| Compound | Space group | Method | Remark | D(E) averaged from about 0.2 eV below to about 0.2 eV above E$_F$ [states/eV per atom] |
|---|---|---|---|---|
| SrAu$_4$Ag | #216 | rMGGAC | doubtful | 0.433 |
| W$_3$P | #223 | TM | - | 0.554 |